Within ωB97X-D3(BJ), gaseous GaMe2(iBu)⁺ (doublet, cation of: isobutyldimethylgallium) is found to have a Hirshfeld charge on the Ga atom of 0.63 e, a Hirshfeld charge on each methyl ligand of -0.01 e, a Hirshfeld charge on the isobutyl ligand of 0.39 e, a Hirshfeld spin population on the Ga atom of 0.15, a Hirshfeld spin population on each methyl ligand of 0.05 and a Hirshfeld spin population on the isobutyl ligand of 0.74. gaseous GaCl3(AsH3)⁺ (doublet, in loosely held pieces, cation of: (arsine)trichlorogallium) was studied in ωB97X-D3(BJ) (remark: DFT may falsely share the charge between the ion's pieces), where its Hirshfeld charge on the Ga atom equals 0.58 e, its least positive Hirshfeld charge on one Cl atom equals -0.11 e, its most positive Hirshfeld charge on one Cl atom equals -0.05 e, its Hirshfeld spin population on the Ga atom equals 0.01, its lowest Hirshfeld spin population on one Cl atom equals 0.00 and its highest Hirshfeld spin population on one Cl atom equals 0.20. gaseous GaMeEt⁺ (singlet, cation of: ethyl(methyl)gallium) was studied in ωB97X-D3(BJ), where its Hirshfeld charge on the Ga atom equals 0.85 e, its Hirshfeld charge on the methyl ligand equals 0.05 e and its Hirshfeld charge on the ethyl ligand equals 0.10 e. gaseous GaCl2 (name: gallium dichloride) was studied in ωB97X-D3(BJ), where its Hirshfeld charge on the Ga atom equals 0.41 e, its Hirshfeld charge on each Cl atom equals -0.21 e, its Hirshfeld spin population on the Ga atom equals 0.70 and its Hirshfeld spin population on each Cl atom equals 0.15. Within ωB97X-D3(BJ), gaseous GaMe2(PH3)⁻ (singlet, anion of: dimethyl(phosphine)gallium) is found to have a Hirshfeld charge on the Ga atom of -0.15 e, a least positive Hirshfeld charge on one methyl ligand of -0.39 e, a most positive Hirshfeld charge on one methyl ligand of -0.38 e and a Hirshfeld charge on the phosphine ligand of -0.08 e. Within ωB97X-D3(BJ), gaseous GaCl3(OMe2)⁻ (doublet, in loosely held pieces, anion of: trichloro(dimethyl ether)gallium) is found to have a Hirshfeld charge on the Ga atom of 0.16 e, a Hirshfeld charge on each Cl atom of -0.35 e, a Hirshfeld spin population on the Ga atom of 0.69 and a Hirshfeld spin population on each Cl atom of 0.10. Within ωB97X-D3(BJ), gaseous GaH2(SMe)⁺ (doublet, cation of: dihydrido(methanethiolato)gallium) is found to have a Hirshfeld charge on the Ga atom of 0.61 e, a Hirshfeld charge on each lone H on the central Ga of -0.05 e, a Hirshfeld charge on the methanethiolato ligand of 0.49 e, a Hirshfeld spin population on the Ga atom of 0.04, a Hirshfeld spin population on each lone H on the central Ga of 0 and a Hirshfeld spin population on the methanethiolato ligand of 0.96. gaseous GaCl2(StBu) (name: (tert-butanethiolato)dichlorogallium) was studied in ωB97X-D3(BJ), where its Hirshfeld charge on the Ga atom equals 0.46 e, its Hirshfeld charge on each Cl atom equals -0.21 e and its Hirshfeld charge on the tert-butanethiolato ligand equals -0.05 e. Within ωB97X-D3(BJ), gaseous GaH2(OiPr)⁻ (doublet, anion of: dihydrido(isopropoxo)gallium) is found to have a Hirshfeld charge on the Ga atom of -0.07 e, a Hirshfeld charge on each lone H on the central Ga of -0.21 e, a Hirshfeld charge on the isopropoxo ligand of -0.50 e, a Hirshfeld spin population on the Ga atom of 0.76, a Hirshfeld spin population on each lone H on the central Ga of 0.07 and a Hirshfeld spin population on the isopropoxo ligand of 0.10. gaseous GaF3(CO) (name: carbonyltrifluorogallium) was studied in ωB97X-D3(BJ), where its Hirshfeld charge on the Ga atom equals 0.67 e, its Hirshfeld charge on each F atom equals -0.30 e and its Hirshfeld charge on the carbonyl ligand equals 0.24 e. Within ωB97X-D3(BJ), gaseous GaHEt2⁺ (doublet, cation of: diethylhydridogallium) is found to have a Hirshfeld charge on the Ga atom of 0.65 e, a Hirshfeld charge on the lone H on the central Ga of -0.05 e, a least positive Hirshfeld charge on one ethyl ligand of 0.06 e, a most positive Hirshfeld charge on one ethyl ligand of 0.34 e, a Hirshfeld spin population on the Ga atom of 0.17 and a Hirshfeld spin population on the lone H on the central Ga of 0.03. Within ωB97X-D3(BJ), gaseous GaH3(NCMe) (name: (acetonitrile)trihydridogallium) is found to have a Hirshfeld charge on the Ga atom of 0.23 e, a Hirshfeld charge on each lone H on the central Ga of -0.15 e and a Hirshfeld charge on the acetonitrile ligand of 0.24 e. gaseous GaF(OH) (name: fluoro(hydroxo)gallium) was studied in ωB97X-D3(BJ), where its Hirshfeld charge on the Ga atom equals 0.52 e, its Hirshfeld charge on the F atom equals -0.31 e, its Hirshfeld charge on the hydroxo ligand equals -0.21 e, its Hirshfeld spin population on the Ga atom equals 0.74, its Hirshfeld spin population on the F atom equals 0.09 and its Hirshfeld spin population on the hydroxo ligand equals 0.17. gaseous GaMe(OH2)⁻ (doublet, in loosely held pieces, anion of: aqua(methyl)gallium) was studied in ωB97X-D3(BJ) (remark: more diffuse functions might bind the anion more; the ion is at best metastable), where its Hirshfeld charge on the Ga atom equals -0.45 e and its Hirshfeld spin population on the Ga atom equals 0.86. Within ωB97X-D3(BJ), gaseous Ga(OMe)3⁻ (doublet, anion of: trimethoxogallium) is found to have a Hirshfeld charge on the Ga atom of 0.27 e, a Hirshfeld charge on each methoxo ligand of -0.42 e, a Hirshfeld spin population on the Ga atom of 0.70 and a Hirshfeld spin population on each methoxo ligand of 0.1. gaseous GaMe2(GeH3)⁺ (doublet, cation of: (germyl)dimethylgallium) was studied in ωB97X-D3(BJ), where its Hirshfeld charge on the Ga atom equals 0.63 e, its Hirshfeld charge on each methyl ligand equals 0.01 e, its Hirshfeld charge on the germyl ligand equals 0.35 e, its Hirshfeld spin population on the Ga atom equals 0.24, its Hirshfeld spin population on each methyl ligand equals 0.08 and its Hirshfeld spin population on the germyl ligand equals 0.61. gaseous GaMe(NMe2)⁻ (singlet, anion of: (dimethylamido)(methyl)gallium) was studied in ωB97X-D3(BJ), where its Hirshfeld charge on the Ga atom equals -0.16 e, its Hirshfeld charge on the methyl ligand equals -0.38 e and its Hirshfeld charge on the dimethylamido ligand equals -0.46 e. gaseous GaOBr⁻ (doublet, anion of: bromooxogallium) was studied in ωB97X-D3(BJ), where its Hirshfeld charge on the Ga atom equals 0.08 e, its Hirshfeld charge on the O atom equals -0.65 e, its Hirshfeld charge on the Br atom equals -0.43 e, its Hirshfeld spin population on the Ga atom equals 0.55, its Hirshfeld spin population on the O atom equals 0.29 and its Hirshfeld spin population on the Br atom equals 0.15. gaseous GaHF2 (name: difluorohydridogallium) was studied in ωB97X-D3(BJ), where its Hirshfeld charge on the Ga atom equals 0.68 e, its Hirshfeld charge on the H atom equals -0.07 e and its Hirshfeld charge on each F atom equals -0.30 e. gaseous GaCl2(OH)⁻ (doublet, anion of: dichloro(hydroxo)gallium) was studied in ωB97X-D3(BJ), where its Hirshfeld charge on the Ga atom equals 0.17 e, its least positive Hirshfeld charge on one Cl atom equals -0.41 e, its most positive Hirshfeld charge on one Cl atom equals -0.40 e, its Hirshfeld charge on the hydroxo ligand equals -0.36 e, its Hirshfeld spin population on the Ga atom equals 0.70 and its lowest Hirshfeld spin population on one Cl atom equals 0.10. gaseous Ga(O2CH)⁻ (doublet, rearranged, anion of: (formato)gallium) was studied in ωB97X-D3(BJ), where its Hirshfeld charge on the Ga atom equals -0.37 e and its Hirshfeld spin population on the Ga atom equals 0.91. gaseous GaCl3(PH3)⁺ (doublet, in loosely held pieces, cation of: trichloro(phosphine)gallium) was studied in ωB97X-D3(BJ) (remark: DFT may falsely share the charge between the ion's pieces), where its Hirshfeld charge on the Ga atom equals 0.59 e, its least positive Hirshfeld charge on one Cl atom equals -0.10 e, its most positive Hirshfeld charge on one Cl atom equals -0.03 e, its Hirshfeld spin population on the Ga atom equals 0.01, its lowest Hirshfeld spin population on one Cl atom equals 0.00 and its highest Hirshfeld spin population on one Cl atom equals 0.23. Within ωB97X-D3(BJ), gaseous GaH3(NHMe2)⁻ (doublet, in loosely held pieces, anion of: (dimethylamine)trihydridogallium) (remark: the ion is at best metastable) is found to have a Hirshfeld charge on the Ga atom of -0.25 e and a Hirshfeld spin population on the Ga atom of 0.82. gaseous GaMe(NMe2)2 (name: bis(dimethylamido)(methyl)gallium) was studied in ωB97X-D3(BJ), where its Hirshfeld charge on the Ga atom equals 0.53 e, its Hirshfeld charge on the methyl ligand equals -0.14 e and its Hirshfeld charge on each dimethylamido ligand equals -0.19 e.